When P-site N (NP) (next to 3 Al and 1 In) in InAl3PAs3 [P3m1] (1 in 6) is calculated with MACE-MPA-0 (machine-learned potential), the substitutional energy is 0.95 eV.
We ran r2SCAN meta-GGA on vanadium-site Cr (Cr_V) (site 2 of 3) in vanadium ruthenium nickel silicide (V3RuNi3Si5) [R3m] (1 in 9) and found that its substitutional energy is 0.73 eV.
When Fe substituting for Al in Ca2LaAlN [P2/m] (1 in 6) is calculated with DFT (PBEsol), the substitutional energy is 2.41 eV.
When O substituting for N (site 1 of 3) in Nb3WCN3 [P3m1] (1 in 12) is calculated with SOGGA (remark: doubtful: it includes the strain energy of another functional's geometry), the substitutional energy is -1.24 eV.
When Mg-site Ag (AgMg) in Ba-Sr-Mg compound BaSr2Mg [C2/m] (1 in 8) is calculated with r2SCAN meta-GGA (remark: doubtful: it includes the strain energy of another functional's geometry), the substitutional energy is -0.22 eV.
We ran r2SCAN meta-GGA on Ru-site Pd (PdRu) in modified-fluorite RuO2 (1 in 8) and found that its substitutional energy is 1.80 eV.
We ran HSE06 hybrid DFT on S-site O (OS) in CuBS2 [I-42d] (1 in 16) (remark: doubtful: it includes the strain energy of another functional's geometry) and found that its substitutional energy is -1.73 eV.
When Ti-site Sc (ScTi) (site 1 of 3) in titanium tantalum carbide (Ti5Ta3C4) [R3m] (1 in 20) is calculated with DFT (PBEsol) (remark: doubtful), the substitutional energy is 0.45 eV.
When La substituting for Ti (15-fold site) in Ti5Sn3 [P63/mcm] (1 in 20) is calculated with DFT-LDA (remark: doubtful: it includes the strain energy of another functional's geometry), the substitutional energy is 0.53 eV.
We ran r2SCAN+SOC on Si-site Ge (GeSi) in chalcopyrite ZnSiP2 (1 in 8) and found that its substitutional energy is 0.48 eV.
We ran r2SCAN meta-GGA on Ni substituting for Rh in MoIr2Rh [Cmcm] (1 in 8) and found that its substitutional energy is 0.54 eV.
We ran r2SCAN+rVV10 on Mn-site Ag (AgMn) in defect chalcopyrite MnGa2Se4 (1 in 5) and found that its substitutional energy is 2.20 eV.
We ran HSE06 hybrid DFT on Ru-site Co (CoRu) in Sr-Ru-Ir-Ga compound SrRuIr2Ga4 [R-3m] (1 in 4) (remark: doubtful: it includes the strain energy of another functional's geometry) and found that its substitutional energy is 0.83 eV.
We ran DFT (PBEsol) on Zn-site Ga (GaZn) (next to 8 Zn) in Y-Sc-Zn compound YScZn6 [P4/mmm] (1 in 24) and found that its substitutional energy is 0.06 eV.
We ran HSE06 hybrid DFT on vanadium-site Si (Si_V) in L12 VRh3 (1 in 8) and found that its substitutional energy is -0.45 eV.
We ran DFT (PBEsol) on Ta-site Zr (ZrTa) (site 2 of 2) in tantalum nitride (Ta3N5) [Cmcm] (1 in 18) and found that its substitutional energy is 0.46 eV.